| formula | space group | system | method | result |
|---|---|---|---|---|
| Tl2GeSeTe | P21/m | - | r2SCAN | lowest Γ-point phonon frequency excluding acoustic modes (imaginary reported as negative) 21.20 1/cm |
| Ta$_{3}$Nb$_{2}$Rh | No. 123 | - | AM05 | volume 16.9 A^3/atom |
| Cu$_{2}$HfP$_{2}$ | No. 164 | at a pressure of 8 GPa | optB88-vdW | volume 14.7 A^3/atom |
| Sc$_{3}$C | No. 166 | - | LDA | enthalpy of formation -0.29 eV/atom |